Zr8Zn4InGa3 in Immm, No. 71 by r²SCAN (remark: doubtful: it includes the strain energy of another functional's geometry) => energy of mixing from Zr2ZnIn and Zr2ZnGa in the I4/mmm structure 3.304 meV/atom
Zr4Zn2InGa in Cmmm by MACE-MPA-0 (machine-learned potential) (remark: doubtful) => energy of mixing from Zr2ZnIn and Zr2ZnGa in the I4/mmm structure 9.761 meV/atom